Relaxed structures from a DFT study of an O vacancy near the interface of amorphous Al2O3 on SnO(001)

They can include metastable forms and reference structures, such as a clean host or a free molecule. Learned potentials proposed many of the starting structures, and made any amorphous part.

A reaction's end (Al50H2O122Sn48), relaxed in r2SCAN+rVV10:
222
Lattice="10.7281 0 0 0 10.7281 0 0 0 28.4067" pbc="T T T"
Sn 9.974 4.744 1.646
Sn 1.775 2.031 1.717
Sn 7.109 1.975 1.675
Sn 4.551 4.626 1.672
Sn 7.173 7.389 1.65
Sn 9.728 10.124 1.66
Sn 1.85 7.443 1.851
Sn 4.321 9.997 1.878
O 8.57 3.382 2.702
O 0.328 0.748 2.839
O 3.252 6.025 2.815
O 5.937 5.962 2.812
O 8.621 6.069 2.787
O 0.375 8.807 2.814
O 5.681 0.596 2.853
O 8.351 0.72 2.948
O 3.204 3.338 2.902
O 5.884 3.277 2.933
O 0.512 3.431 2.932
O 0.587 6.122 2.915
O 5.739 8.638 2.852
O 8.429 8.754 2.878
O 2.99 0.665 2.976
O 3.054 8.684 3.157
Sn 7.273 4.673 3.941
Sn 9.79 2.078 3.987
Sn 1.884 4.7 4.034
Sn 9.831 7.423 3.984
Sn 7.084 10.044 4.026
Sn 4.463 1.995 4.058
Sn 4.547 7.274 4.055
Sn 1.627 10.114 4.088
Sn 1.791 1.948 6.526
Sn 7.15 1.929 6.518
Sn 4.58 4.589 6.523
Sn 9.944 4.641 6.509
Sn 1.838 7.313 6.522
Sn 7.202 7.299 6.517
Sn 4.404 9.954 6.528
Sn 9.764 10.001 6.521
O 0.375 0.619 7.641
O 5.737 0.562 7.632
O 8.578 3.287 7.605
O 3.25 5.942 7.632
O 8.613 5.973 7.649
O 5.778 8.611 7.637
O 0.408 8.663 7.619
O 3.052 0.577 7.697
O 8.414 0.609 7.725
O 5.894 3.245 7.745
O 0.523 3.301 7.721
O 3.211 3.258 7.653
O 5.937 5.928 7.685
O 0.574 5.983 7.704
O 8.463 8.649 7.729
O 3.101 8.62 7.763
Sn 4.476 1.902 8.822
Sn 9.835 1.949 8.804
Sn 1.899 4.62 8.812
Sn 7.269 4.606 8.807
Sn 4.523 7.265 8.816
Sn 9.884 7.31 8.813
Sn 1.721 9.979 8.818
Sn 7.085 9.97 8.821
Sn 1.817 1.812 11.28
Sn 7.147 1.847 11.348
Sn 4.663 4.518 11.299
Sn 9.974 4.482 11.253
Sn 1.936 7.237 11.3
Sn 7.161 7.244 11.312
Sn 9.754 9.954 11.296
Sn 4.398 9.887 11.39
O 3.279 3.15 12.344
O 0.35 0.533 12.384
O 8.617 3.193 12.401
O 0.635 5.883 12.435
O 3.314 5.856 12.394
O 8.669 5.878 12.359
O 0.403 8.56 12.367
O 3.03 0.496 12.545
O 5.722 0.51 12.487
O 8.39 0.494 12.525
O 0.575 3.188 12.473
O 5.999 5.865 12.495
O 5.791 8.563 12.484
O 5.933 3.192 12.589
O 3.095 8.533 12.641
O 8.476 8.535 12.581
Sn 9.918 7.194 13.37
Sn 1.989 4.478 13.52
Sn 9.874 1.877 13.636
Sn 7.314 4.532 13.641
Sn 4.468 1.863 13.679
Sn 4.537 7.175 13.707
Sn 1.696 9.919 13.68
Sn 7.083 9.911 13.673
O 10.48 4.565 15.579
Al 10.407 6.529 15.89
O 1.512 6.261 16.065
O 3.083 8.799 16.408
Al 1.387 4.513 16.469
O 0.098 8.197 16.686
O 8.957 6.04 16.919
O 2.583 3.424 16.951
Al 1.883 7.721 16.966
Al 9.539 4.36 17.069
O 8.861 0.011 17.327
O 0.552 1.551 17.293
O 8.613 2.953 17.541
Al 3.853 9.764 17.603
O 5.775 3.966 17.703
Al 9.844 9.262 17.674
Al 9.676 1.507 17.835
Al 2.177 1.974 17.782
O 3.398 0.695 17.902
O 0.318 4.644 18
O 8.299 8.473 17.985
O 5.643 9.376 17.994
Al 7.319 10.168 18.195
Al 6.951 2.914 18.389
Al 8.349 6.777 18.409
O 4.309 6.746 18.478
O 6.69 1.176 18.73
O 1.665 7.11 18.661
O 6.729 6.547 18.887
Al 5.552 7.863 18.984
Al 5.736 5.058 19.058
O 2.962 9.321 19.091
Al 0.497 5.85 19.323
O 10.653 9.47 19.252
O 9.439 5.935 19.547
O 9.557 1.338 19.582
O 2.157 1.941 19.663
Al 3.213 6.189 19.689
Al 2.965 0.268 19.823
O 7.053 3.987 19.843
Al 1.497 8.573 19.949
O 7.741 10.077 19.96
O 1.9 5.012 20.145
O 4.547 5.169 20.435
Al 6.38 0.71 20.495
Al 9.588 10.35 20.456
O 4.51 0.572 20.668
O 5.691 8.402 20.698
Al 2.1 3.323 20.779
O 0.412 7.246 20.774
H 8.296 7.654 20.804
Al 10.011 2.188 21.02
O 2.925 7.364 21.043
O 1.847 9.988 21.104
Al 9.295 6.381 21.306
O 6.228 2.224 21.474
Al 7.39 8.965 21.486
O 0.574 3.195 21.577
Al 7.194 3.802 21.633
H 9.177 9.284 21.692
O 10.222 0.635 21.8
O 3.544 3.176 21.791
O 8.835 3.146 21.882
Al 4.433 7.94 21.872
Al 4.58 1.785 21.984
O 7.798 5.59 21.956
Al 1.408 6.45 22.096
O 6.841 10.614 22.095
Al 4.302 4.86 22.235
O 10.521 5.573 22.404
O 4.991 6.52 22.709
Al 2.072 9.491 22.763
O 2.586 5.303 22.912
Al 10.089 3.895 23.003
O 5.909 4.271 23.037
O 3.838 9.214 22.956
Al 6.72 6.323 23.15
O 7.12 8.168 23.061
O 1.439 7.864 23.241
Al 10.543 0.661 23.519
Al 7.384 0.623 23.574
O 4.35 1.074 23.573
O 1.366 10.635 23.87
O 10.573 2.355 23.965
O 8.98 0.026 24.082
O 7.271 2.273 24.137
Al 4.657 9.979 24.349
O 9.088 4.388 24.406
Al 5.823 3.341 24.699
O 3.947 3.66 24.697
Al 2.623 4.828 24.657
O 6.426 10.388 24.788
O 7.105 6.598 24.858
Al 6.963 8.424 24.863
Al 1.42 7.451 24.951
Al 3.707 1.821 25.125
O 5.153 8.392 25.203
O 1.059 4.314 25.288
O 2.877 6.454 25.401
Al 8.349 2.973 25.48
O 10.65 6.716 25.483
Al 0.482 2.548 25.649
O 3.59 10.593 25.643
Al 1.668 -0.001 25.839
O 2.087 1.828 25.767
Al 10.065 5.022 25.758
O 1.394 8.914 25.833
O 5.279 2.007 25.896
O 6.939 4.011 25.938
Al 9.097 10.609 25.873
O 10.683 0.604 26.009
O 8.484 8.867 25.988
Al 4.32 7.216 26.275
Al 6.316 0.711 26.406
O 8.013 1.178 26.413
Al 7.035 5.701 26.371
O 9.823 3.312 26.505
Al 9.58 7.557 26.686
O 8.742 5.984 26.885
O 5.521 6.23 27.011
O 3.421 8.238 27.416
Al 3.88 9.987 27.403
Al 1.593 8.675 27.621
O 5.538 10.463 27.57
O 2.126 10.394 27.716
O 10.666 8.139 27.913

A reaction's end (Al50H2O122Sn48), relaxed in r2SCAN+rVV10:
222
Lattice="10.7281 0 0 0 10.7281 0 0 0 28.4067" pbc="T T T"
Sn 1.764 2.013 1.726
Sn 7.099 1.958 1.685
Sn 4.54 4.607 1.684
Sn 9.962 4.726 1.659
Sn 7.163 7.37 1.661
Sn 9.716 10.11 1.671
Sn 1.839 7.423 1.857
Sn 4.311 9.978 1.879
O 8.559 3.366 2.715
O 5.926 5.943 2.82
O 3.241 6.005 2.827
O 8.61 6.053 2.8
O 0.365 8.791 2.82
O 5.672 0.578 2.859
O 0.318 0.732 2.851
O 3.193 3.319 2.911
O 5.872 3.259 2.942
O 0.501 3.414 2.941
O 0.575 6.104 2.926
O 5.73 8.619 2.859
O 8.419 8.738 2.886
O 2.98 0.645 2.983
O 8.341 0.705 2.96
O 3.044 8.664 3.163
Sn 9.78 2.06 3.999
Sn 1.873 4.682 4.044
Sn 7.261 4.655 3.953
Sn 9.822 7.407 3.994
Sn 7.072 10.026 4.034
Sn 4.452 1.974 4.065
Sn 4.535 7.258 4.063
Sn 1.619 10.094 4.095
Sn 1.78 1.93 6.531
Sn 7.139 1.914 6.524
Sn 4.57 4.572 6.529
Sn 9.934 4.626 6.515
Sn 1.83 7.295 6.528
Sn 7.193 7.283 6.522
Sn 4.394 9.937 6.533
Sn 9.754 9.986 6.527
O 5.726 0.546 7.638
O 0.365 0.603 7.648
O 8.567 3.273 7.611
O 3.241 5.924 7.639
O 0.4 8.647 7.623
O 5.77 8.595 7.643
O 3.042 0.559 7.702
O 8.403 0.594 7.73
O 3.201 3.24 7.658
O 0.512 3.285 7.726
O 5.928 5.911 7.69
O 0.566 5.967 7.71
O 8.605 5.958 7.656
O 8.454 8.635 7.735
O 5.883 3.229 7.752
O 3.093 8.603 7.769
Sn 4.465 1.885 8.828
Sn 9.824 1.933 8.81
Sn 1.89 4.603 8.818
Sn 7.259 4.591 8.814
Sn 4.515 7.249 8.822
Sn 9.876 7.295 8.819
Sn 1.712 9.963 8.823
Sn 7.076 9.955 8.826
Sn 1.806 1.801 11.282
Sn 4.654 4.504 11.307
Sn 9.969 4.468 11.256
Sn 1.934 7.215 11.303
Sn 7.154 7.23 11.314
Sn 9.744 9.942 11.293
Sn 7.136 1.838 11.352
Sn 4.39 9.871 11.391
O 3.27 3.132 12.345
O 0.338 0.519 12.385
O 8.607 3.181 12.402
O 3.311 5.84 12.404
O 0.631 5.867 12.44
O 8.664 5.867 12.358
O 0.397 8.546 12.359
O 3.018 0.481 12.543
O 5.71 0.497 12.491
O 8.379 0.482 12.524
O 0.565 3.174 12.481
O 5.995 5.852 12.502
O 5.785 8.55 12.487
O 5.923 3.179 12.601
O 3.089 8.517 12.642
O 8.469 8.524 12.581
Sn 9.914 7.182 13.364
Sn 1.981 4.459 13.539
Sn 9.864 1.863 13.637
Sn 7.309 4.52 13.647
Sn 4.455 1.847 13.678
Sn 4.531 7.161 13.712
Sn 1.685 9.905 13.673
Sn 7.075 9.899 13.674
O 10.498 4.578 15.625
Al 10.422 6.539 15.88
O 1.528 6.269 16.067
O 3.097 8.823 16.405
Al 1.376 4.549 16.558
O 0.122 8.214 16.643
O 8.951 6.085 16.904
Al 1.902 7.733 16.955
O 2.619 3.535 17.077
Al 9.524 4.411 17.094
O 8.908 0.072 17.301
O 0.588 1.665 17.256
O 8.621 2.988 17.547
Al 9.871 9.299 17.6
Al 3.872 9.812 17.577
O 5.794 4.01 17.66
Al 9.718 1.569 17.808
Al 2.208 2.034 17.807
O 3.408 0.734 17.887
O 8.304 8.548 17.902
O 5.657 9.415 17.968
O 0.27 4.722 18.065
Al 7.343 10.21 18.154
Al 6.952 2.958 18.372
Al 8.346 6.864 18.37
O 4.332 6.716 18.463
O 6.716 1.211 18.712
O 1.699 7.13 18.652
O 6.736 6.613 18.856
Al 5.723 5.12 19.005
Al 5.53 7.898 18.951
O 3.032 9.346 19.085
O 10.706 9.485 19.174
Al 0.467 5.942 19.383
O 9.649 1.351 19.557
O 9.423 6.183 19.587
O 2.181 1.959 19.673
Al 3.215 6.187 19.681
Al 3.004 0.294 19.818
O 7.054 4.05 19.806
Al 1.577 8.592 19.937
O 7.793 10.117 19.929
O 1.871 5.046 20.195
Al 9.594 10.349 20.293
O 4.545 5.159 20.41
Al 6.426 0.735 20.484
O 4.554 0.584 20.652
O 5.704 8.406 20.668
Al 2.093 3.336 20.797
O 0.502 7.328 20.783
O 2.981 7.394 21.015
Al 9.996 2.123 21.068
O 1.872 10.02 21.086
O 6.258 2.254 21.448
Al 9.283 6.693 21.368
Al 7.359 8.891 21.494
O 0.585 3.11 21.62
Al 7.215 3.874 21.585
O 10.062 0.477 21.791
O 3.558 3.173 21.782
O 8.839 3.177 21.836
O 7.79 5.714 21.917
Al 4.474 7.947 21.881
Al 4.614 1.797 21.965
Al 1.432 6.442 22.078
O 6.906 10.609 22.06
Al 4.306 4.851 22.21
O 10.526 5.609 22.334
O 4.952 6.495 22.709
Al 2.086 9.479 22.741
O 2.588 5.284 22.891
O 3.85 9.222 22.947
Al 10.086 3.94 22.951
O 5.947 4.293 23.017
O 6.868 8.218 23.089
Al 6.68 6.328 23.152
O 1.499 7.842 23.246
H 9.419 8.149 23.343
Al 10.49 0.592 23.518
Al 7.374 0.59 23.576
O 4.375 1.075 23.551
O 1.338 10.611 23.834
O 10.467 2.303 23.931
H 9.631 7.65 23.863
O 7.277 2.249 24.114
O 8.945 10.673 24.099
Al 4.656 9.964 24.348
O 9.097 4.411 24.369
Al 2.63 4.809 24.626
Al 5.835 3.33 24.672
O 3.962 3.652 24.661
O 6.406 10.382 24.801
O 7.111 6.604 24.853
Al 6.914 8.42 24.896
Al 1.45 7.434 24.955
Al 3.711 1.816 25.095
O 1.049 4.28 25.202
O 5.118 8.392 25.259
Al 8.367 2.965 25.426
O 2.885 6.417 25.412
O 10.693 6.692 25.534
Al 0.465 2.524 25.582
O 3.58 10.593 25.622
O 2.074 1.817 25.702
Al 10.073 5.007 25.739
O 1.397 8.904 25.825
Al 1.662 10.717 25.813
O 5.276 2.011 25.883
O 6.957 4.002 25.9
Al 9.08 10.582 25.893
O 10.672 0.579 25.978
O 8.457 8.846 26.032
Al 4.308 7.188 26.305
Al 6.308 0.719 26.41
O 8.009 1.167 26.408
Al 7.043 5.686 26.357
O 9.83 3.301 26.465
Al 9.578 7.541 26.706
O 8.747 5.964 26.874
O 5.53 6.206 27.012
O 3.403 8.224 27.431
Al 3.871 9.976 27.381
Al 1.582 8.679 27.617
O 5.518 10.476 27.571
O 2.122 10.397 27.696
O 10.657 8.154 27.923

A reaction's end (Al50H2O122Sn48), relaxed in r2SCAN+rVV10:
222
Lattice="10.7281 0 0 0 10.7281 0 0 0 28.4067" pbc="T T T"
Sn 9.972 4.73 1.648
Sn 1.774 2.016 1.718
Sn 7.108 1.961 1.68
Sn 4.552 4.61 1.675
Sn 7.173 7.375 1.653
Sn 9.727 10.111 1.662
Sn 1.851 7.425 1.848
Sn 4.322 9.982 1.879
O 8.569 3.369 2.706
O 0.328 0.734 2.841
O 5.937 5.947 2.814
O 3.252 6.008 2.817
O 8.621 6.055 2.79
O 0.376 8.792 2.811
O 5.681 0.581 2.857
O 3.203 3.322 2.903
O 5.883 3.262 2.938
O 0.511 3.416 2.934
O 0.587 6.106 2.915
O 5.741 8.623 2.856
O 8.43 8.741 2.879
O 2.99 0.648 2.975
O 8.351 0.707 2.952
O 3.054 8.667 3.154
Sn 7.273 4.659 3.945
Sn 9.791 2.063 3.99
Sn 1.883 4.685 4.036
Sn 9.833 7.409 3.985
Sn 7.084 10.029 4.029
Sn 4.461 1.979 4.06
Sn 4.546 7.259 4.056
Sn 1.627 10.097 4.086
Sn 1.789 1.934 6.526
Sn 7.148 1.918 6.519
Sn 4.578 4.577 6.524
Sn 9.942 4.63 6.509
Sn 1.837 7.3 6.522
Sn 7.201 7.288 6.517
Sn 4.402 9.942 6.528
Sn 9.763 9.989 6.522
O 0.374 0.606 7.642
O 5.735 0.551 7.633
O 8.575 3.276 7.606
O 3.249 5.929 7.633
O 8.612 5.961 7.649
O 5.778 8.6 7.638
O 0.408 8.65 7.618
O 3.05 0.564 7.697
O 8.412 0.597 7.724
O 3.209 3.245 7.652
O 5.891 3.234 7.746
O 0.521 3.288 7.721
O 5.935 5.917 7.685
O 0.573 5.97 7.704
O 8.462 8.638 7.73
O 3.1 8.607 7.763
Sn 4.473 1.89 8.823
Sn 9.833 1.937 8.805
Sn 1.897 4.608 8.813
Sn 7.267 4.595 8.808
Sn 4.522 7.254 8.817
Sn 9.884 7.298 8.813
Sn 1.72 9.967 8.818
Sn 7.084 9.96 8.822
Sn 1.814 1.805 11.281
Sn 7.144 1.841 11.349
Sn 4.659 4.512 11.3
Sn 9.97 4.475 11.253
Sn 1.935 7.23 11.301
Sn 7.159 7.238 11.312
Sn 9.752 9.948 11.297
Sn 4.397 9.88 11.391
O 3.274 3.144 12.346
O 0.347 0.527 12.385
O 8.613 3.187 12.402
O 3.312 5.85 12.397
O 0.632 5.876 12.433
O 8.666 5.872 12.359
O 0.402 8.553 12.367
O 3.028 0.49 12.545
O 5.72 0.504 12.489
O 8.388 0.488 12.525
O 0.571 3.182 12.474
O 5.997 5.859 12.495
O 5.79 8.557 12.485
O 5.929 3.187 12.59
O 3.095 8.527 12.641
O 8.475 8.529 12.581
Sn 9.916 7.188 13.369
Sn 1.984 4.471 13.52
Sn 9.871 1.871 13.637
Sn 7.311 4.526 13.642
Sn 4.464 1.857 13.68
Sn 4.535 7.169 13.708
Sn 1.694 9.913 13.679
Sn 7.082 9.905 13.674
O 10.479 4.57 15.577
Al 10.406 6.533 15.89
O 1.511 6.267 16.062
O 3.083 8.804 16.407
Al 1.387 4.518 16.466
O 0.097 8.203 16.684
O 2.583 3.429 16.947
O 8.956 6.045 16.919
Al 1.882 7.726 16.964
Al 9.54 4.365 17.068
O 8.86 0.017 17.326
O 0.551 1.558 17.291
O 8.612 2.958 17.539
Al 3.852 9.77 17.602
O 5.774 3.972 17.703
Al 9.843 9.267 17.672
Al 9.675 1.512 17.833
Al 2.176 1.979 17.78
O 3.398 0.7 17.9
O 0.319 4.65 17.998
O 8.298 8.479 17.984
O 5.642 9.382 17.993
Al 7.319 10.174 18.193
Al 6.95 2.92 18.388
Al 8.348 6.783 18.408
O 4.308 6.755 18.477
O 6.689 1.182 18.729
O 1.664 7.117 18.659
O 6.728 6.553 18.886
Al 5.552 7.869 18.983
Al 5.737 5.063 19.058
O 2.961 9.327 19.09
Al 0.497 5.855 19.321
O 10.652 9.476 19.25
O 9.439 5.941 19.546
O 9.555 1.344 19.58
O 2.156 1.947 19.66
Al 3.213 6.196 19.687
Al 2.965 0.274 19.821
O 7.053 3.993 19.842
Al 1.495 8.58 19.948
O 7.741 10.083 19.958
O 1.9 5.018 20.141
O 4.547 5.176 20.433
Al 6.379 0.717 20.493
Al 9.587 10.357 20.454
O 4.509 0.579 20.666
O 5.691 8.409 20.697
Al 2.1 3.329 20.777
O 0.412 7.252 20.773
H 8.296 7.66 20.802
Al 10.01 2.194 21.018
O 2.924 7.37 21.042
O 1.845 9.994 21.103
Al 9.295 6.388 21.305
O 6.227 2.231 21.473
Al 7.39 8.972 21.484
O 0.572 3.203 21.573
Al 7.194 3.809 21.632
H 9.176 9.291 21.691
O 10.222 0.642 21.798
O 3.543 3.183 21.789
O 8.834 3.151 21.882
Al 4.432 7.947 21.87
Al 4.579 1.792 21.983
O 7.798 5.597 21.955
Al 1.407 6.457 22.096
O 6.841 10.621 22.093
Al 4.301 4.867 22.233
O 10.521 5.579 22.403
O 4.991 6.527 22.708
Al 2.071 9.498 22.762
O 2.585 5.31 22.911
Al 10.088 3.902 23.001
O 5.908 4.277 23.036
O 3.837 9.221 22.954
Al 6.72 6.33 23.148
O 7.12 8.175 23.059
O 1.438 7.871 23.24
Al 10.543 0.669 23.517
Al 7.384 0.631 23.572
O 4.349 1.081 23.572
O 1.366 10.642 23.869
O 10.576 2.363 23.962
O 8.98 0.035 24.081
O 7.27 2.28 24.136
Al 4.656 9.987 24.347
O 9.088 4.395 24.405
Al 5.822 3.348 24.698
O 3.946 3.667 24.696
Al 2.623 4.835 24.656
O 6.425 10.395 24.786
O 7.105 6.605 24.857
Al 1.419 7.458 24.95
Al 6.963 8.432 24.861
Al 3.706 1.828 25.123
O 5.153 8.399 25.201
O 1.059 4.321 25.288
O 2.876 6.461 25.399
Al 8.348 2.98 25.48
O 10.649 6.723 25.481
Al 0.482 2.555 25.648
O 3.59 10.6 25.641
Al 1.667 0.006 25.837
O 2.087 1.835 25.767
Al 10.064 5.029 25.757
O 1.393 8.921 25.832
O 5.279 2.014 25.894
O 6.938 4.019 25.937
Al 9.097 10.617 25.871
O 10.682 0.612 26.008
O 8.484 8.874 25.986
Al 4.319 7.223 26.273
Al 6.315 0.718 26.404
O 8.012 1.185 26.412
Al 7.035 5.708 26.369
O 9.822 3.319 26.503
Al 9.58 7.564 26.684
O 8.741 5.99 26.883
O 5.521 6.238 27.01
O 3.42 8.244 27.414
Al 3.879 9.993 27.401
Al 1.593 8.681 27.619
O 5.536 10.471 27.569
O 2.126 10.4 27.715
O 10.666 8.144 27.911

A reaction's end (Al50O122Sn48), relaxed in r2SCAN+rVV10:
220
Lattice="10.7281 0 0 0 10.7281 0 0 0 28.4067" pbc="T T T"
Sn 1.767 2.008 1.723
Sn 7.101 1.954 1.681
Sn 4.541 4.604 1.68
Sn 9.964 4.723 1.654
Sn 7.159 7.367 1.658
Sn 9.715 10.104 1.668
Sn 1.835 7.416 1.852
Sn 4.309 9.974 1.877
O 8.563 3.362 2.71
O 0.319 0.725 2.844
O 5.925 5.94 2.82
O 3.239 6 2.822
O 8.609 6.049 2.792
O 0.36 8.784 2.819
O 5.672 0.574 2.853
O 3.197 3.314 2.908
O 5.876 3.255 2.939
O 0.505 3.407 2.937
O 0.573 6.097 2.926
O 5.726 8.616 2.858
O 8.415 8.733 2.882
O 2.981 0.641 2.982
O 8.342 0.7 2.955
O 3.039 8.658 3.158
Sn 7.263 4.651 3.948
Sn 9.783 2.055 3.994
Sn 1.875 4.676 4.041
Sn 9.819 7.401 3.991
Sn 7.07 10.023 4.03
Sn 4.455 1.97 4.061
Sn 4.532 7.253 4.06
Sn 1.617 10.088 4.091
Sn 1.784 1.925 6.527
Sn 7.143 1.909 6.519
Sn 4.573 4.568 6.524
Sn 9.937 4.62 6.51
Sn 1.831 7.29 6.524
Sn 7.194 7.279 6.518
Sn 4.397 9.933 6.529
Sn 9.757 9.979 6.522
O 5.73 0.542 7.633
O 0.369 0.596 7.643
O 8.571 3.267 7.608
O 3.243 5.92 7.634
O 8.606 5.952 7.649
O 0.401 8.641 7.62
O 5.771 8.591 7.639
O 3.046 0.554 7.698
O 8.407 0.588 7.725
O 3.204 3.236 7.653
O 5.887 3.225 7.747
O 0.516 3.278 7.722
O 5.93 5.907 7.686
O 0.567 5.96 7.706
O 8.456 8.629 7.731
O 3.094 8.598 7.763
Sn 4.469 1.881 8.823
Sn 9.828 1.927 8.805
Sn 1.893 4.598 8.813
Sn 7.262 4.586 8.809
Sn 4.517 7.244 8.817
Sn 9.877 7.288 8.814
Sn 1.715 9.957 8.819
Sn 7.079 9.95 8.821
Sn 1.811 1.798 11.276
Sn 7.141 1.833 11.346
Sn 4.657 4.502 11.301
Sn 9.973 4.463 11.251
Sn 1.938 7.212 11.298
Sn 7.159 7.226 11.31
Sn 9.75 9.935 11.29
Sn 4.396 9.868 11.384
O 3.273 3.13 12.338
O 0.344 0.514 12.38
O 8.61 3.176 12.398
O 3.314 5.838 12.399
O 0.634 5.861 12.434
O 8.668 5.861 12.355
O 0.403 8.541 12.358
O 3.025 0.479 12.536
O 5.716 0.494 12.486
O 8.384 0.477 12.518
O 0.568 3.168 12.476
O 5.998 5.849 12.496
O 5.791 8.548 12.481
O 5.926 3.176 12.593
O 3.095 8.515 12.635
O 8.475 8.518 12.579
Sn 9.919 7.176 13.361
Sn 1.984 4.454 13.535
Sn 9.868 1.858 13.631
Sn 7.312 4.515 13.642
Sn 4.46 1.845 13.671
Sn 4.537 7.158 13.705
Sn 1.693 9.902 13.668
Sn 7.08 9.895 13.669
O 10.504 4.576 15.627
Al 10.429 6.536 15.879
O 1.536 6.267 16.063
O 3.111 8.824 16.41
Al 1.381 4.55 16.562
O 0.131 8.212 16.64
O 8.957 6.084 16.905
Al 1.913 7.732 16.95
O 2.626 3.535 17.077
Al 9.529 4.41 17.095
O 0.6 1.663 17.248
O 8.919 0.069 17.311
O 8.626 2.985 17.546
Al 9.884 9.295 17.6
Al 3.888 9.81 17.584
O 5.799 3.997 17.671
Al 9.729 1.571 17.8
Al 2.217 2.033 17.806
O 3.418 0.733 17.891
O 8.318 8.543 17.909
O 5.674 9.414 17.983
O 0.274 4.726 18.066
Al 7.362 10.2 18.175
Al 6.96 2.949 18.384
Al 8.354 6.858 18.373
O 4.345 6.714 18.468
O 1.712 7.131 18.646
O 6.737 1.198 18.736
O 6.745 6.607 18.863
Al 5.73 5.114 19.012
Al 5.542 7.895 18.965
O 3.052 9.345 19.091
O 10.725 9.488 19.17
Al 0.473 5.949 19.384
O 9.671 1.368 19.55
O 9.425 6.182 19.596
O 2.186 1.96 19.672
Al 3.223 6.188 19.683
Al 3.011 0.296 19.82
O 7.056 4.04 19.815
Al 1.596 8.588 19.936
O 7.838 10.101 19.95
O 1.879 5.048 20.188
Al 9.631 10.377 20.279
O 4.551 5.16 20.417
Al 6.429 0.73 20.503
O 4.557 0.586 20.66
O 5.724 8.407 20.68
Al 2.095 3.341 20.794
O 0.517 7.325 20.768
O 2.99 7.401 21.013
Al 10.001 2.139 21.067
O 1.874 10.027 21.08
Al 9.269 6.684 21.384
O 6.259 2.249 21.463
Al 7.386 8.885 21.52
O 0.585 3.128 21.616
Al 7.21 3.87 21.596
O 10.071 0.491 21.787
O 3.555 3.18 21.785
O 8.836 3.178 21.84
O 7.776 5.7 21.921
Al 4.48 7.954 21.885
Al 4.609 1.804 21.971
Al 1.423 6.453 22.079
O 6.911 10.602 22.067
Al 4.303 4.859 22.216
O 10.518 5.621 22.346
O 4.952 6.502 22.716
Al 2.081 9.492 22.738
O 2.582 5.297 22.889
O 3.843 9.227 22.949
Al 10.08 3.945 22.956
O 5.932 4.289 23.025
O 6.881 8.216 23.105
Al 6.68 6.33 23.161
O 1.467 7.864 23.232
Al 10.487 0.602 23.517
Al 7.367 0.596 23.581
O 4.363 1.083 23.556
O 1.337 10.626 23.833
O 10.471 2.314 23.927
O 7.264 2.254 24.121
O 8.942 10.684 24.096
O 9.074 4.408 24.364
Al 4.644 9.972 24.353
Al 2.614 4.823 24.626
Al 5.821 3.337 24.678
O 3.944 3.663 24.669
O 6.395 10.39 24.803
O 7.099 6.606 24.864
Al 1.411 7.449 24.938
Al 6.904 8.424 24.905
Al 3.697 1.826 25.099
O 1.03 4.3 25.198
O 5.106 8.399 25.261
Al 8.351 2.971 25.433
O 2.853 6.435 25.406
O 10.638 6.717 25.474
Al 0.454 2.539 25.583
O 3.567 10.603 25.626
O 2.061 1.83 25.71
Al 10.049 5.023 25.722
Al 1.65 -0.001 25.814
O 1.384 8.914 25.817
O 5.261 2.018 25.888
O 6.942 4.006 25.909
Al 9.071 10.591 25.889
O 10.662 0.589 25.977
O 8.445 8.854 26.017
Al 4.286 7.195 26.298
Al 6.296 0.726 26.411
O 7.998 1.172 26.411
Al 7.024 5.689 26.366
O 9.817 3.313 26.461
Al 9.56 7.546 26.682
O 8.733 5.968 26.875
O 5.504 6.207 27.007
O 3.388 8.23 27.429
Al 3.858 9.982 27.384
Al 1.569 8.681 27.607
O 5.505 10.482 27.572
O 2.107 10.4 27.696
O 10.648 8.141 27.902
